DFT results

Task: estimate the vdW-DF-cx result for Te (tellurium) (Pm-3m).
Answer: density of states N(E) averaged over approximately E_F ± 0.2 eV 0.565 states/eV per atom and average Fermi velocity 15.70 10⁵ m/s

Task: estimate the DFT (PBE) result for In2NSb (P3m1).
Answer: density of states N(E) averaged over approximately E_F ± 0.2 eV 0.362 states/eV per atom

Q: What does WC give for N2NbTi (P4/mmm) (under biaxial strain of -2.4% in the (001) plane, other dimensions fixed)?
A: The density of states N(E) averaged over approximately E_F ± 0.2 eV is 0.436 states/eV per atom, the average Fermi velocity is 8.045 10⁵ m/s, the elastic strain energy is 30.44 meV atom⁻¹ and the average in-plane normal stress (+ tensile, − compressive) is -21.80 GPa.

Task: estimate the LAK result for AgCu2Ge (Pm).
Answer: density of states N(E) averaged over approximately E_F ± 0.2 eV 0.249 states/eV per atom